First-principles data

Ga1 Hf2 Si1 (Amm2) by r2SCAN => mass density 10.69 g/cm3, E_compound − E_competing phases 9 meV atom⁻¹, cohesive energy per atom 5.81 eV per atom, total density of states (TDOS) at EF 0.38 per eV per atom
O5 Rb2 Se2 (C222₁) by HSE06+D3 => calculated lowest direct bandgap 3.49 eV, bandgap calculated with spin–orbit coupling (SOC) 3.49 eV, mass density 4.19 g/cm3, E_compound − E_competing phases -10 meV atom⁻¹
C2 P1 Ti3 (P6₃/mmc) by linear response in r²SCAN => total EPC strength 0.37
Cs4BaF6 (R-3c) by r2SCAN => bulk elastic modulus 21 GPa
As1 Bi1 Ca2 O6 (Cmc2₁), temperature: 300, mass of: Bi, mass: 40.0 by Boltzmann equation in r²SCAN+rVV10, with Bi's mass set to 40 => four-phonon contribution to the total scattering rate of heat-carrying phonons at room temperature with one element's mass modified (BTE, r2SCAN) 11.0 %, mean free path above which phonons carry half of the heat at room temperature (Boltzmann transport equation, r²SCAN, altered mass for one element) 17.9 nm, r2SCAN phonon thermal conductivity in the a direction at room temperature from Boltzmann transport theory with one element's mass artificially altered 2.30 W m-1 K-1, κL along b at room temperature (r2SCAN, phonon BTE, modified mass for one element) 1.52 W m-1 K-1, κph ∥ c (300 K, phonon BTE, DFT-r2SCAN, modified mass for one element) 3.45 W m-1 K-1
ordered CuGa₀.₅Al₀.₅S₂ (I4̄) by HSE06 => cell volume per atom 18.8 A^3/atom
defect chalcopyrite ZnAl₂Se₄ by r2SCAN => ion-clamped dielectric constant (r²SCAN) 5.64
YWN3 (C2/c) by HSE06+D3 => cell volume per atom 14.3 A^3/atom